Computed values

DFT (PBEsol) gives a cluster of 4 Zn atoms on the clean (100) surface of distorted cubic TaN (lowest-energy 3D or upright configuration) (remark: a soft, vacancy-free slab, unlike the real crystal) a shortest Zn-Zn bond length in the cluster of 2.50 Å, a shortest distance to a surface N atom of 2.17 Å, a cluster charge by Bader (QTAIM) partitioning of -0.10 e, a total Hirshfeld spin moment of the cluster of 0.0 μB and an E_adh (vs. isolated cluster at its as-adsorbed geometry, positive if bound) of 2.37 eV.